First-principles data

Q: What does PBEsol (partly with r²SCAN force constants) + T-matrix and Boltzmann transport give for the Nb_Si defect in zincblende GeSi in F-43m, No. 216 (ordered model, q = -1, spin moment 2 μB, without phonon-carrier scattering) (remark: the same calculation in r2SCAN missed its lab check on dopants that give free carriers; leaves out scattering by the defect's spin or reorientation; from a small supercell, whose images affect the defect strongly; the real, disordered material conducts heat much less well)?
A: The threshold defect concentration (lowering the lattice thermal conductivity at 300 K by 10%) is 1e+18 cm⁻³ and the threshold defect concentration (lowering the lattice thermal conductivity at 300 K by 50%) is 3.1e+19 cm⁻³.

Task: estimate the LAK on r²SCAN geometries result for an O atom (bonded to 2 In and 2 Zn at 1.95 to 2.24 Å) in amorphous InGaZnO₄ with a low mass density of 5.24 g cm⁻³ (non-defective cell, melt-quench realization 6) (remark: such values missed their lab check; a learned potential made the glass).
Answer: quadrupole coupling C_Q of ¹⁷O 1.61 MHz